First-principles data

## clean MgO(100) surface, ordered monolayer of the thiol C12H26S (R-SH → RS* + H*, R = dodecyl, H* on a surface anion), 3.25 molecules/nm², 2 per cell
BEEF-vdW on rev-vdW-DF2 geometries results
remark: not checked against measurements; protons moved, so the layer isn't quite the equation's product
energy change per molecule on reaction of the gas with the uncoated surface (negative if energy is released): -1.05 eV

## amorphous SiO2 with 4.1 OH per nm², band of the skeletal bend at Si bonded to C, two N and O (mixed with the skeletal bend at N bonded to two C and Si; 2 modes per cell) at the reacting site after the step O-H* + SiMe2(NMe2)2 → O-SiMe(NMe2)2* + CH4, 1.5 nm² cell
r²SCAN+rVV10 results
remark: such values missed their lab check in r2SCAN+rVV10; one small patch, and a learned potential made the glass; the product may have lower forms
position of the band's lowest-lying mode in the harmonic approximation: 416 1/cm
harmonic frequency ω of the band's highest-frequency mode: 435 1/cm

## Si-H bond of Si(OSiH₃)(SiH₃)₂-H, a model cluster for native silicon oxide, oxidized by aqueous H₂O₂ with added HF, multi-step oxidation pathway, 3 extra explicit waters, 1 mol L⁻¹ pre-associated etchant
r²SCAN-D4/SMD//B3LYP-D4 results
remark: this method missed its lab check
maximum Gibbs energy rise from the reactants or any minimum to a later transition state at 25 °C: 69.1 kJ/mol
base-10 logarithm of the per-bond Eyring rate in s⁻¹ at 25 °C and a pre-associated etchant concentration of 1 mol L⁻¹: 0.7

## water-solvated [WO₂(C₂HO₄)₂(C₂H₂O₄)(H₂O)] complex, octahedral, singlet, ligand bound by 3 carboxyl O, protonated at carboxyl O ×4; ligand, in any protonation state: oxalate
ωB97M-V/SMD//B3LYP-D4 with 12 explicit outer waters results
Σq_IAO(outer H2O): 0.42 e

## Mg on Ga's site with added H near the interface of amorphous Al2O3 on β-Ga2O3(-201), β-Ga₂O₃, 2.2 Å from interface 1
HISS results
remark: one site in one model; its depth differs with its charge; not checked against measurements
passivation reaction energy (negative if exothermic) exchanging atoms with H2 molecules (Fermi level at mid-gap of β-Ga2O3): -1.74 eV

## Ta₂O₅ (amorphous), reaction Ta-O + CH3OH → Ta-OCH3 + H-O of one molecule with one Ta-O bond, single representative site in the absence of the molecule, bond length 1.84 Å, bond angle 145° at O, nearest neighbors 6 O for the attacked Ta and 2 Ta for the leaving O
r²SCAN+rVV10 results
remark: a learned potential made the glass
q_Bader(attacked Ta): 2.94 e
Bader effective charge of the departing O atom: -1.14 e

## low-density amorphous InGaZnO₄ (5.53 g/cm³), O atom (neighbours Ga at 1.83 Å (which has 4 O), Zn at 2.05 Å (4 O), In at 2.31 Å (4 O), In at 2.60 Å (6 O); 3.31 Å from the defect) at an O vacancy holding one H (charge 0; as H on metal; the missing O was bonded to 2 In and 1 Ga; nearest metals In at 1.7 Å, In at 2.1 Å, Ga at 2.9 Å, Zn at 3.0 Å and Ga at 3.1 Å)
LAK on r²SCAN geometries results
remark: not checked against measurements; a learned potential made the glass; it may ionize in a larger cell; this form is never the stable one in HSE06
isotropic ¹⁷O hyperfine constant a_iso: -53.2 MHz
principal value of A(¹⁷O) with the smallest magnitude: -45.2 MHz
intermediate-magnitude principal value of the ¹⁷O hyperfine tensor: -45.6 MHz
largest-magnitude ¹⁷O A-tensor principal component: -68.9 MHz

## the aqueous cleavage of the Si-O bond of Si(OH)2-O in the ring Si(OH)2O(SiH2O)3 (a cluster model of SiO2) by F⁻ with NH4⁺, 3 further explicit waters, etchant at 1 mol/L, its parts already together, associative path
ωB97M-V/SMD//B3LYP-D4 results
remark: this method missed its lab check
relative electronic energy of the pre-reactive complex (separated reactants set to zero): -60.0 kJ/mol
electronic energy of the first saddle point (Si–F bond formation) measured from the separated reactants: -38.9 kJ/mol
Eel(adduct intermediate) − Eel(separated reactants): -61.8 kJ/mol
electronic energy of the silicon–oxygen bond cleavage transition state (TS2) referenced to the infinitely separated reactants: -19.7 kJ/mol
ΔE_elec of the product complex vs. separated reactants: -43.4 kJ/mol